Simulation summary

At the evGW0@r²SCAN level, Au2ZnSnSe3S in Cm, no. 8 shows a theoretical energy band gap of 0.5 eV.
According to WC, SrCa2Au3 in P4/mmm, no. 123 has a theoretical energy band gap of 0.0 eV.
At the HISS level, Ta5V in Cmmm (+0.75% biaxial strain in the (010) plane) shows a theoretical energy band gap of 0.0 eV.
According to SCAN+rVV10, In2AlAs2Sb in P3m1, no. 156 (in the unit cell of In2AlP2Sb) has a theoretical energy band gap of 0.0 eV.